First-principles data

homogeneous gas-phase protolytic reaction between Al(CH$_{3}$)$_{2}$Cl and PH$_{3}$ producing Al(CH$_{3}$)(PH$_{2}$)Cl and CH$_{4}$ by transition-state theory with Eckart tunneling on ωB97M-V//ωB97X-D3(BJ) (remark: this method missed its lab check on rates) => log10 of the ratio of reaction rate to collision rate at 100 °C in the high-pressure limit -19.0, log10 of the ratio of reaction rate to collision rate at 200 °C in the high-pressure limit -16.0, log10 of the ratio of reaction rate to collision rate at 300 °C in the high-pressure limit -13.9, log10 of the ratio of reaction rate to collision rate at 400 °C in the high-pressure limit -12.4
gas-phase ligand exchange Nb(N(CH$_{3}$)$_{2}$)5 + SiH$_{2}$Cl$_{2}$ → Nb(N(CH$_{3}$)$_{2}$)4Cl + SiH$_{2}$ClN(CH$_{3}$)$_{2}$ by transition-state theory with Eckart tunneling on ωB97M-V//ωB97X-D3(BJ) (remark: not checked against measurements) => log10 of the ratio of reaction rate to collision rate at 100 °C in the high-pressure limit -10.4, log10 of the ratio of reaction rate to collision rate at 200 °C in the high-pressure limit -9.8, log10 of the ratio of reaction rate to collision rate at 300 °C in the high-pressure limit -9.4, log10 of the ratio of reaction rate to collision rate at 400 °C in the high-pressure limit -9.2
gas-phase ligand-exchange reaction (C5H5)Mo(CO)2(C3H5) + SiH(CH$_{3}$)$_{3}$ → (C5H5)Mo(CO)2H + Si(CH$_{2}$CHCH$_{2}$)(CH$_{3}$)$_{3}$ by transition-state theory with Eckart tunneling on ωB97M-V//ωB97X-D3(BJ) (remark: not checked against measurements) => log10 of the ratio of reaction rate to collision rate at 100 °C in the high-pressure limit -30.0, log10 of the ratio of reaction rate to collision rate at 200 °C in the high-pressure limit -25.0, log10 of the ratio of reaction rate to collision rate at 300 °C in the high-pressure limit -21.7, log10 of the ratio of reaction rate to collision rate at 400 °C in the high-pressure limit -19.4
oxidative addition reaction RhCl3 + Cl2 → RhCl5 in the gas phase by transition-state theory with Eckart tunneling on ωB97M-V//ωB97X-D3(BJ) (remark: this method missed its lab check on rates; a ground state's spin is unsure; part of the path wasn't followed, so the barrier may be higher; needs a change of spin, so may be far slower; another path, which needs no crossing of spins, may set the rate; may be far slower at low pressure) => log10 of the fraction of collisions that react via the triplet pathway at 100 °C in the high-pressure limit -10.7, log10 of the fraction of collisions that react via the triplet pathway at 200 °C in the high-pressure limit -9.2, log10 of the fraction of collisions that react via the triplet pathway at 300 °C in the high-pressure limit -8.3, log10 of the fraction of collisions that react via the triplet pathway at 400 °C in the high-pressure limit -7.6